Calculated properties

The band of the O-C stretch of CH2 bonded to C and O (mixed with the C-C stretch of CH3 bonded to C; the 3rd highest in wavenumber of 3 such; one mode per cell) at the reacting site after the step O-H* + Hf(OEt)4 → O-Hf(OEt)3* + EtOH on OH-terminated α-cristobalite SiO2(101) with 4.9 single Si-OH groups per nm² (1.6 nm² per periodic cell) was studied in rev-vdW-DF2 (remark: such values missed their lab check in r2SCAN+rVV10; the product may have lower forms), where its harmonic frequency ω equals 1048 1/cm.